Calculated properties

Formula; Symmetry; Theory; Density of states at the Fermi level [per eV per atom]
Cr6Ti7; No. 12; r2SCAN; 0.82